Computed values

Q: What does r²SCAN give for a N$_\text{O}$-Sn$_\text{Hf}$ pair in monoclinic hafnium oxide in P2$_{1}$/c (charge +1, on the O site with 3 Hf at 2.04 to 2.14 Å, atom: Hf with 6 O at 2.04 to 2.26 Å and 1 N at 2.20 Å, 2.2 Å from the defect)?
A: The QTAIM atomic charge of Hf in the ground state is 2.62 e and the Bader charge difference Δq of Hf (defective minus pristine crystal) is -0.03 e.